[PBEsol on r²SCAN+rVV10 geometries] 8-formula-unit perovskite BaZrO3 cell containing 1 Bi and 1 Na in place of Ba atoms, cell relaxed to zero stress, most favorable configuration found, in space group Pm, pseudocubic coordinate system with a ≤ b ≤ c (remark: not checked against measurements): mean Born effective charge of Ba along a = 2.67 e, mean Born effective charge of Ba along b = 2.75 e, mean Born effective charge of Ba along c = 2.76 e, mean Born effective charge of Na along a = 1.28 e, mean Born effective charge of Na along b = 1.22 e, mean Born effective charge of Na along c = 1.23 e
[PBEsol on r²SCAN+rVV10 geometries] BaTiO3 (perovskite) with 2 K_Ba and 1 O-site vacancy per 8 f.u., most stable configuration found, fully relaxed, monoclinic Cm, pseudocubic a ≤ b ≤ c (remark: not checked against measurements): mean Born effective charge of Ba along a = 2.70 e, mean Born effective charge of Ba along b = 2.70 e, mean Born effective charge of Ba along c = 2.90 e, mean Born effective charge of K along a = 1.15 e, mean Born effective charge of K along b = 1.15 e, mean Born effective charge of K along c = 1.22 e